r²SCAN+rVV10 gives a film of tetragonal Cu₂ZnGeSe₄(101) on tetragonal CuInS₂(101) an ideal work of separation (W_sep) of 1.51 J/m2, a shortest film–substrate distance of 2.26 angstrom and an interface dipole barrier of 0.294 eV.

r²SCAN+rVV10 with HSE06 band edges gives P213 CoSi(110) on Fd-3m La2Zr2O7(110) (remark: this method failed a lab check: a barrier's change between two metals on one substrate) an n-SBH of 1.64 eV and a p-SBH of 3.91 eV.